Calculated properties

DFT-PBEsol predicts that InAlTe2 in I4/mcm has an E_f of -0.34 eV per atom.
hybrid DFT (HSE06) predicts that VPt in Cmmm, No. 65 has an E_f of -0.62 eV per atom.
DFT (LDA) predicts that Ba2Ag2SeTeH2 in P4mm, No. 99 (remark: doubtful: it includes the strain energy of another functional's geometry) has an E_f of -0.79 eV per atom.
DFT (r2SCAN) gives HfZrMoCu in P4mm, No. 99 an E_f of -0.11 eV per atom.